Task: estimate the r²SCAN result for Hf2ZrPt3Al3 [Amm2].
Answer: E_f -1.14 eV per atom

Q: What does GGA-PBEsol give for HfNiRu5Zn [Amm2]?
A: The E_f is 0.01 eV per atom.

Task: estimate the GGA-PBEsol result for InAl5P2Sb4 [Cm].
Answer: E_f -0.18 eV per atom

Q: What does r²SCAN+SOC give for Ti4BiN2S [P-6m2] (remark: doubtful: it includes the strain energy of another functional's geometry)?
A: The E_f is -1.36 eV per atom.